Q: What does r²SCAN+rVV10 with HSE06 band edges give for P-3m1 MgCl2(0001) on Fm-3m KCl(100)?
A: The valence band offset (MgCl$_{2}$ relative to KCl) is -1.90 eV and the conduction band offset (MgCl$_{2}$ relative to KCl) is -1.49 eV.

Q: What does HSE06 hybrid DFT give for monoclinic ordered HgIn$_{0.25}$Ga$_{1.75}$O$_{4}$ in #12?
A: The smallest vertical energy difference, up to 5 eV, between the electron band and the next band near the conduction band edge in HSE06 is 2.33 eV.

Q: What does r²SCAN+rVV10 with HSE06 band edges give for trigonal magnesium chloride (0001) deposited on monoclinic zinc metasilicate (110)?
A: The valence band offset (MgCl$_{2}$ relative to ZnSiO$_{3}$) is -0.0262 eV and the conduction band offset (MgCl$_{2}$ relative to ZnSiO$_{3}$) is 1.43 eV.

Task: estimate the r²SCAN+rVV10 with HSE06 band edges result for trigonal ThCu$_{2}$P$_{2}$ (10-11) deposited on stannite silver zinc tin sulfide (001).
Answer: valence band offset (ThCu$_{2}$P$_{2}$ relative to Ag$_{2}$ZnSnS$_{4}$) 1.11 eV and conduction band offset (ThCu$_{2}$P$_{2}$ relative to Ag$_{2}$ZnSnS$_{4}$) 0.137 eV

Q: What does r²SCAN+rVV10 give for Cmcm YGe(001) on Fm-3m SrO(100), fit 2 (remark: this method failed a lab check: work of separation)?
A: The ideal work of separation (W$_{sep}$) is 0.815 J m-2.

Task: estimate the r²SCAN+rVV10 with HSE06 band edges result for fcc gold (110) on rhombohedral alumina (01-12), coincidence cell 2 (remark: this method failed a lab check: a barrier's change between two metals on one substrate).
Answer: Φ$_{Bn}$ 4.25 eV and Φ$_{Bp}$ 3.95 eV
As measured, Au on Al2O3 (amorphous) has a Schottky barrier for electrons of 4.1 eV (ALD film on (100) Si, not crystallized, internal photoemission).

Task: estimate the HSE06 + spin-orbit coupling result for In0.375Ga0.625As/In0.5Al0.5P on In0.25Ga0.75As(001).
Answer: conduction band offset (In$_{0.5}$Al$_{0.5}$P relative to In$_{0.375}$Ga$_{0.625}$As) 0.526 eV, valence band offset (In$_{0.375}$Ga$_{0.625}$As relative to In$_{0.5}$Al$_{0.5}$P) 0.737 eV, calculated bandgap of In$_{0.375}$Ga$_{0.625}$As 0.770 eV and calculated bandgap of In$_{0.5}$Al$_{0.5}$P 2.03 eV

Q: What does r²SCAN+rVV10 give for P-3m1 TiTe2(0001) on F-43m ZnS(110), fit 3 (remark: this method failed a lab check: work of separation)?
A: The ideal work of separation (W$_{sep}$) is 0.229 J m-2.

Q: What does r²SCAN+rVV10 with HSE06 band edges give for P63/mcm Ta5N6(10-12) on P-31m SrSb2O6(10-11) (remark: this method failed a lab check: a barrier's change between two metals on one substrate)?
A: The Φ$_{Bn}$ is 0.297 eV and the Φ$_{Bp}$ is 4.56 eV.

Task: estimate the r²SCAN+rVV10 result for a film of tetragonal tin dioxide (100) on rhombohedral Ba$_{3}$As$_{2}$O$_{8}$ (01-12).
Answer: ideal work of separation (W$_{sep}$) 1.13 J m-2, closest atomic contact across the interface 2.11 Å and interfacial dipole energy 2.21 eV

Task: estimate the r²SCAN+rVV10 with HSE06 band edges result for R-3m RbDyO2(10-14) on Fd-3m La2Zr2O7(110) (remark: 4f levels left out).
Answer: valence band offset (RbDyO$_{2}$ relative to La$_{2}$Zr$_{2}$O$_{7}$) 0.888 eV and conduction band offset (RbDyO$_{2}$ relative to La$_{2}$Zr$_{2}$O$_{7}$) 0.378 eV

Task: estimate the r²SCAN+rVV10 result for a film of cubic strontium oxide (100) on rhombohedral lanthanum aluminate (10-14), coincidence cell 2.
Answer: ideal work of separation (W$_{sep}$) 0.759 J m-2, closest atomic contact across the interface 2.38 Å and interfacial dipole energy -1.40 eV